DFT results

Crystal	Space group	System	Functional	Result
FeAgO4	I-4	on the lattice of RuAgO4	PBEsol	electronic DOS in a window of about ±0.2 eV centered on the Fermi energy 0.593 states/eV per atom; spin polarization ratio near the Fermi energy 90.60 %; largest on-site spin moment 0.720 Bohr magnetons
Al3MgO	Pm-3m, #221	-	r2SCAN	electronic DOS in a window of about ±0.2 eV centered on the Fermi energy 0.788 states/eV per atom
Al2Ni	Fm-3m, #225	-	LDA (VWN)	electronic DOS in a window of about ±0.2 eV centered on the Fermi energy 0.434 states/eV per atom; Fermi velocity averaged over the Fermi surface 8.922 10⁵ m/s
AuPd2In	P4/mmm	-	vdW-DF	electronic DOS in a window of about ±0.2 eV centered on the Fermi energy 0.173 states/eV per atom; Fermi velocity averaged over the Fermi surface 6.118 10⁵ m/s
ReS3SeTi	P3m1, #156	-	rVV10	electronic DOS in a window of about ±0.2 eV centered on the Fermi energy 0.719 states/eV per atom; spin polarization ratio near the Fermi energy 38.15 %; G_H 18.76 GPa; Young's modulus (Voigt–Reuss–Hill average) 49.98 GPa; elastic constant C11 113.1 GPa; elastic constant C12 73.62 GPa
CoGeMg	P4/nmm, #129	biaxially strained by -0.75% in the (001) plane	r2SCAN	electronic DOS in a window of about ±0.2 eV centered on the Fermi energy 0.449 states/eV per atom; elastic strain energy 0.961 meV per atom; average in-plane normal stress (+ tensile, − compressive) -1.613 GPa
HfMo4Sc	F-43m, #216	at a pressure of 2.5 GPa	r2SCAN	electronic DOS in a window of about ±0.2 eV centered on the Fermi energy 0.704 states/eV per atom
ScSi2 (scandium disilicide)	P6/mmm, #191	-	PBEsol	electronic DOS in a window of about ±0.2 eV centered on the Fermi energy 0.569 states/eV per atom; Fermi velocity averaged over the Fermi surface 6.246 10⁵ m/s; direction-averaged Drude plasma frequency 6.593 eV; ab-plane unscreened plasma frequency 7.077 eV; Drude plasma energy ħω_p along the c axis 5.497 eV; ρ_0λ averaged over transport directions 8.147 10⁻¹⁶ Ω m²